Simulation summary

Q: What does PET-MAD-S 1.6 (machine-learned potential) give for Sc4SbP2S (No. 65)?
A: The Hill-averaged shear modulus GH is 61.25 GPa, the Young's modulus (Voigt–Reuss–Hill average) is 148.2 GPa, the highest Γ-point phonon frequency of the simulation cell is 296.5 cm⁻¹, the energy relative to the composition-weighted average of Sc4Sb3S and Sc4P3S in their Cmmm forms is 63.32 meV atom⁻¹, the VRH Poisson's ratio is 0.210 and the isotropic aggregate VP is 6.393 km/s.

Task: estimate the PET-OMat-S (machine-learned potential) result for La8Ge3Se5 (R-3m).
Answer: Hill-averaged shear modulus GH 32.89 GPa, Young's modulus (Voigt–Reuss–Hill average) 83.47 GPa, C11 102.8 GPa, C12 33.11 GPa, C13 45.92 GPa and C33 86.06 GPa

Task: estimate the PET-OMat-S (machine-learned potential) result for Co4Al3Ga5 intermetallic (No. 215).
Answer: Hill-averaged shear modulus GH 36.47 GPa, Young's modulus (Voigt–Reuss–Hill average) 98.78 GPa, highest Γ-point phonon frequency of the simulation cell 288.3 cm⁻¹, energy relative to the composition-weighted average of CoAl2 and CoGa2 in their Fm-3m forms -9.351 meV atom⁻¹, VRH Poisson's ratio 0.354 and isotropic aggregate VP 5.155 km/s

Q: What does N12 give for the potassium thallium iron oxide K2TlFeO4 (No. 82) (remark: not the ground state)?
A: The Hill-averaged shear modulus GH is 13.20 GPa, the Young's modulus (Voigt–Reuss–Hill average) is 36.07 GPa, the C11 is 97.75 GPa, the C12 is 37.15 GPa, the C13 is 42.56 GPa and the C33 is 37.91 GPa.

Q: What does MACE-MPA-0 (machine-learned potential) give for the strontium lead tin selenide SrPb2Sn3Se9 (No. 5) (remark: doubtful: it relaxed to a cell whose proportions differ from the given one's by over 8%)?
A: The Hill-averaged shear modulus GH is 4.03 GPa, the Young's modulus (Voigt–Reuss–Hill average) is 11.28 GPa, the highest Γ-point phonon frequency of the simulation cell is 179.4 cm⁻¹, the energy relative to the composition-weighted average of PbSnSe3 and SrSnSe3 in their Amm2 forms is -11.22 meV atom⁻¹, the VRH Poisson's ratio is 0.401 and the isotropic aggregate VP is 2.163 km/s.

Task: estimate the PET-OMat-S (machine-learned potential) result for ZnSnCSe (No. 24).
Answer: Hill-averaged shear modulus GH 38.37 GPa, Young's modulus (Voigt–Reuss–Hill average) 97.85 GPa and VRH Poisson's ratio 0.275

Q: What does MACE-MPA-0 (machine-learned potential) give for MgHf3Ti2Ni6 (Immm)?
A: The Hill-averaged shear modulus GH is 37.83 GPa, the Young's modulus (Voigt–Reuss–Hill average) is 103.0 GPa, the highest Γ-point phonon frequency of the simulation cell is 273.5 cm⁻¹, the energy relative to the composition-weighted average of MgTi5Ni6 and MgHf5Ni6 in their Immm forms is -0.449 meV atom⁻¹, the VRH Poisson's ratio is 0.362 and the isotropic aggregate VP is 4.355 km/s.

Task: estimate the MACE-MPA-0 (machine-learned potential) result for the titanium vanadium oxide Ti5V3O16 (No. 1).
Answer: Hill-averaged shear modulus GH 69.25 GPa, Young's modulus (Voigt–Reuss–Hill average) 183.5 GPa, highest Γ-point phonon frequency of the simulation cell 772.7 cm⁻¹, energy relative to the composition-weighted average of TiO2 and VO2 in their Pbca forms 3.020 meV atom⁻¹, VRH Poisson's ratio 0.325 and isotropic aggregate VP 8.101 km/s

Q: What does EAM (force field) give for PtCu2Ni4 intermetallic (No. 2)?
A: The Hill-averaged shear modulus GH is 74.60 GPa, the Young's modulus (Voigt–Reuss–Hill average) is 197.3 GPa, the highest Γ-point phonon frequency of the simulation cell is 285.4 cm⁻¹, the energy relative to the composition-weighted average of PtNi6 and PtCu6 in their R-3 forms is 9.157 meV atom⁻¹, the VRH Poisson's ratio is 0.322 and the isotropic aggregate VP is 4.938 km/s.

Q: What does EAM (force field) give for TaAlCo3Cu (R3m)?
A: The Hill-averaged shear modulus GH is 57.47 GPa, the Young's modulus (Voigt–Reuss–Hill average) is 153.4 GPa, the highest Γ-point phonon frequency of the simulation cell is 404.6 cm⁻¹, the energy relative to the composition-weighted average of TaAlCo4 and TaAlCu4 in their F-43m forms is 6.641 meV atom⁻¹, the VRH Poisson's ratio is 0.335 and the isotropic aggregate VP is 4.965 km/s.

Task: estimate the PET-MAD-S 1.6 (machine-learned potential) result for IrSn2Pb2 intermetallic (No. 30).
Answer: Hill-averaged shear modulus GH 24.35 GPa, Young's modulus (Voigt–Reuss–Hill average) 62.59 GPa, highest Γ-point phonon frequency of the simulation cell 147.8 cm⁻¹, energy relative to the composition-weighted average of IrSn4 and IrPb4 in their P4/nbm forms 20.04 meV atom⁻¹, VRH Poisson's ratio 0.285 and isotropic aggregate VP 2.706 km/s

Task: estimate the SevenNet-l3i5 (machine-learned potential) result for V2FeNi3Zn6 intermetallic (No. 107).
Answer: Hill-averaged shear modulus GH 41.83 GPa, Young's modulus (Voigt–Reuss–Hill average) 114.5 GPa, highest Γ-point phonon frequency of the simulation cell 289.5 cm⁻¹, energy relative to the composition-weighted average of VNi2Zn3 and VFe2Zn3 in their P4/mmm forms 26.76 meV atom⁻¹, VRH Poisson's ratio 0.369 and isotropic aggregate VP 5.053 km/s

Task: estimate the MACE-MPA-0 (machine-learned potential) result for Cs2Sr4BiSbO10 (No. 12).
Answer: Hill-averaged shear modulus GH 43.36 GPa, Young's modulus (Voigt–Reuss–Hill average) 109.9 GPa, highest Γ-point phonon frequency of the simulation cell 641.5 cm⁻¹, energy relative to the composition-weighted average of CsSr2BiO5 and CsSr2SbO5 in their Immm forms -1.738 meV atom⁻¹, VRH Poisson's ratio 0.267 and isotropic aggregate VP 4.861 km/s

Q: What does SevenNet-l3i5 (machine-learned potential) give for the lithium aluminum gallium sulfide Li3AlGa2S6 (No. 8)?
A: The Hill-averaged shear modulus GH is 12.17 GPa, the Young's modulus (Voigt–Reuss–Hill average) is 34.07 GPa, the highest Γ-point phonon frequency of the simulation cell is 440.7 cm⁻¹, the energy relative to the composition-weighted average of LiAlS2 and LiGaS2 in their R3m forms is -2.872 meV atom⁻¹, the VRH Poisson's ratio is 0.400 and the isotropic aggregate VP is 5.021 km/s.

Task: estimate the PET-OMat-S (machine-learned potential) result for scheelite-type CaMoO4 (I41/a).
Answer: Hill-averaged shear modulus GH 31.93 GPa, Young's modulus (Voigt–Reuss–Hill average) 83.57 GPa, C11 125.7 GPa, C12 55.77 GPa, C13 46.08 GPa and C33 110.8 GPa
When CaMoO4 (I41/a) is measured, the shear modulus is 40 GPa (tetragonal, single crystal, 298 K, Hill average of single-crystal constants, adiabatic, ultrasonic pulse), the Young's modulus is 103 GPa, the C11 is 145 GPa (tetragonal, single crystal, 298 K), the C12 is 64.8 GPa (single crystal, 293 K), the C13 is 44.8 GPa (single crystal, 293 K) and the C33 is 126 GPa (single crystal, 293 K).

Q: What does MACE-MPA-0+D3(BJ) (machine-learned potential) give for InSiTe3 (No. 12)?
A: The Hill-averaged shear modulus GH is 13.46 GPa, the Young's modulus (Voigt–Reuss–Hill average) is 35.33 GPa and the VRH Poisson's ratio is 0.313.

Task: estimate the SevenNet-0 (machine-learned potential) result for the barium palladium aluminum antimonide Ba2Pd6AlSb (No. 166).
Answer: Hill-averaged shear modulus GH 20.15 GPa, Young's modulus (Voigt–Reuss–Hill average) 55.63 GPa, C11 121.8 GPa, C12 63.15 GPa, C13 58.68 GPa and C33 97.17 GPa

Task: estimate the SevenNet-l3i5 (machine-learned potential) result for the magnesium hafnium oxide MgHfO3 (No. 148).
Answer: Hill-averaged shear modulus GH 68.62 GPa, Young's modulus (Voigt–Reuss–Hill average) 177.5 GPa, C11 273.3 GPa, C12 126.3 GPa, C13 76.79 GPa and C33 207.3 GPa

Q: What does MACE-MPA-0 (machine-learned potential) give for YNi2SiP (No. 107)?
A: The Hill-averaged shear modulus GH is 72.04 GPa, the Young's modulus (Voigt–Reuss–Hill average) is 182.4 GPa, the C11 is 234.0 GPa, the C12 is 55.14 GPa, the C13 is 94.92 GPa and the C33 is 211.2 GPa.

Q: What does SevenNet-l3i5 (machine-learned potential) give for La3PAs2 (Immm)?
A: The Hill-averaged shear modulus GH is 34.38 GPa, the Young's modulus (Voigt–Reuss–Hill average) is 88.32 GPa, the VRH Poisson's ratio is 0.284, the isotropic aggregate VP is 4.475 km/s, the vt (polycrystal) is 2.456 km/s and the Debye temperature (elastic) is 265.3 K.

Task: estimate the MACE-MPA-0 (machine-learned potential) result for AgZn2BO4 (I-42m).
Answer: Hill-averaged shear modulus GH 49.71 GPa, Young's modulus (Voigt–Reuss–Hill average) 133.9 GPa, C11 227.4 GPa, C12 143.0 GPa, C13 122.2 GPa and C33 143.0 GPa

Task: estimate the PET-MAD-S 1.6 (machine-learned potential) result for the barium aluminum gallium selenide BaAlGaSe4 (No. 40).
Answer: Hill-averaged shear modulus GH 17.74 GPa, Young's modulus (Voigt–Reuss–Hill average) 44.44 GPa, highest Γ-point phonon frequency of the simulation cell 398.8 cm⁻¹, energy relative to the composition-weighted average of BaGa2Se4 and BaAl2Se4 in their Cccm forms 1.211 meV atom⁻¹, VRH Poisson's ratio 0.253 and isotropic aggregate VP 3.469 km/s

Q: What does DFT-HSE06 give for InGa2BP4 (No. 38)?
A: The Hill-averaged shear modulus GH is 56.16 GPa, the Young's modulus (Voigt–Reuss–Hill average) is 138.9 GPa, the VRH Poisson's ratio is 0.236, the empirically estimated Vickers hardness is 8.481 GPa, the isotropic aggregate VP is 6.233 km/s and the vt (polycrystal) is 3.662 km/s.

Q: What does PET-OMat-S (machine-learned potential) give for Bi3InSe6 (P21/m)?
A: The Hill-averaged shear modulus GH is 4.82 GPa, the Young's modulus (Voigt–Reuss–Hill average) is 12.92 GPa and the VRH Poisson's ratio is 0.340.